compound, symmetry, case, theory, result
HfPd7, Fm-3m, -, DFT-HSE06, density of states within about 0.2 eV of the Fermi level 0.341 states/eV per atom
Sc4FeZn3, P4/mmm, -, HSEsol, density of states within about 0.2 eV of the Fermi level 0.502 states/eV per atom
Y5P4Sb, R-3m, -, DFT-PBEsol, density of states within about 0.2 eV of the Fermi level 0.179 states/eV per atom
PdCuPSeS, Cmc21, lattice parameters set to PdCuAsSeS values, DFT-r2SCAN, density of states within about 0.2 eV of the Fermi level 0.279 states/eV per atom
Y2C electride, R-3m, [11-20]–[0001] shear strain: +1.12%, DFT (LDA), density of states within about 0.2 eV of the Fermi level 0.963 states/eV per atom; mean Fermi velocity 2.186 10⁵ m/s
face-centered cubic Al, -, -, AM05, density of states within about 0.2 eV of the Fermi level 0.380 states/eV per atom; mean Fermi velocity 14.80 10⁵ m/s
CuPdCo2O4, P2/m, -, WC, density of states within about 0.2 eV of the Fermi level 0.322 states/eV per atom
TaMoRuCo4Rh, Amm2, under uniaxial strain of +3% in the [100] direction, BLYP, density of states within about 0.2 eV of the Fermi level 0.854 states/eV per atom
WAg3, Pm-3m, -, WC, density of states within about 0.2 eV of the Fermi level 2.125 states/eV per atom; mean Fermi velocity 1.775 10⁵ m/s
VCr7, I4/mmm, at 6 GPa, DFT (LDA), density of states within about 0.2 eV of the Fermi level 0.609 states/eV per atom
HfFeAl5, P4/mmm, at 2.5 GPa, DFT-HSE06, density of states within about 0.2 eV of the Fermi level 0.278 states/eV per atom
MgWMn2B4, Pmmm, lattice parameters set to MgCrMn2B4 values, WC, density of states within about 0.2 eV of the Fermi level 0.446 states/eV per atom